DFT results

When In2Ga4AsPSb4 (space group Cm) is calculated with DFT-r2SCAN, the density of electronic states g(E) within roughly 0.4 eV on either side of the Fermi level is 0.073 states/eV per atom.
When CoIn3 (space group P42/mnm) (+1.5% [110] uniaxial strain) is calculated with optPBE-vdW (remark: doubtful: the average over energy may be far from the value at the Fermi level itself, and can even change the other way), the density of electronic states g(E) within roughly 0.4 eV on either side of the Fermi level is 0.465 states/eV per atom.
We ran WC on Cd2Bi2O7 (space group C2/m) and found that its density of electronic states g(E) within roughly 0.4 eV on either side of the Fermi level is 0.305 states/eV per atom.
When Al3In3P2N3Sb (space group Pmm2) is calculated with DFT-r2SCAN, the density of electronic states g(E) within roughly 0.4 eV on either side of the Fermi level is 0.221 states/eV per atom.
When Pb3Sn2HgTe6 (space group C2/m) is calculated with vdW-DF2, the density of electronic states g(E) within roughly 0.4 eV on either side of the Fermi level is 0.443 states/eV per atom.
We ran DFT (LDA) on RbFeI3 (space group P63/mmc) (moments alternating up-down-up-down) and found that its density of electronic states g(E) within roughly 0.4 eV on either side of the Fermi level is 0.828 states/eV per atom, its largest local magnetic moment (spin contribution) is 3.229 Bohr magnetons and its ΔE vs. the FM-start solution is 63.39 meV per Fe atom.
When Zn3HfRh8 (space group P3m1) is calculated with BEEF-vdW, the density of electronic states g(E) within roughly 0.4 eV on either side of the Fermi level is 0.804 states/eV per atom.
We ran rev-vdW-DF2 on TaW3S8 (space group P-6m2) (on the lattice of TaW3Se8) (remark: doubtful) and found that its density of electronic states g(E) within roughly 0.4 eV on either side of the Fermi level is 0.197 states/eV per atom.
We ran DFT-PBEsol on BaCoO2 (space group Cmme) ((010) biaxial strain, ε = +0.75%) and found that its density of electronic states g(E) within roughly 0.4 eV on either side of the Fermi level is 0.812 states/eV per atom, its largest local magnetic moment (spin contribution) is 2.014 Bohr magnetons, its total energy per atom referenced to zero strain is 0.846 meV/atom and its average in-plane stress (tensile positive) is 1.503 GPa.
We ran DFT-HSE06 on MnFeCo2Pt6 (space group P21/m) (remark: not the ground state) and found that its density of electronic states g(E) within roughly 0.4 eV on either side of the Fermi level is 0.352 states/eV per atom, its electron spin polarization in an energy window around EF is -13.31 % and its largest local magnetic moment (spin contribution) is 4.268 Bohr magnetons.
When CoNiAg14 (space group Cmmm) is calculated with DFT-r2SCAN, the density of electronic states g(E) within roughly 0.4 eV on either side of the Fermi level is 0.351 states/eV per atom, the electron spin polarization in an energy window around EF is -1.43 % and the largest local magnetic moment (spin contribution) is 1.984 Bohr magnetons.
We ran AM05 on TiCu3Al8 (space group C222) and found that its density of electronic states g(E) within roughly 0.4 eV on either side of the Fermi level is 0.411 states/eV per atom.
When VAu (space group P4/mmm) is calculated with WC, the density of electronic states g(E) within roughly 0.4 eV on either side of the Fermi level is 1.216 states/eV per atom and the largest local magnetic moment (spin contribution) is 1.130 Bohr magnetons.
We ran DFT-HSE06 on Fe2Co2Cu5Au3 (space group Cm) ((001) biaxial strain, ε = -1.5%) and found that its density of electronic states g(E) within roughly 0.4 eV on either side of the Fermi level is 0.266 states/eV per atom, its electron spin polarization in an energy window around EF is -15.05 % and its largest local magnetic moment (spin contribution) is 3.242 Bohr magnetons.
When Fe6In2SnPb3 (space group Imm2) (at 9 GPa) is calculated with optB86b-vdW (remark: not the ground state), the density of electronic states g(E) within roughly 0.4 eV on either side of the Fermi level is 0.717 states/eV per atom, the electron spin polarization in an energy window around EF is -38.46 % and the largest local magnetic moment (spin contribution) is 1.876 Bohr magnetons.
When Si6Sn5 (space group C2/c) is calculated with DFT-PBEsol, the density of electronic states g(E) within roughly 0.4 eV on either side of the Fermi level is 0.462 states/eV per atom.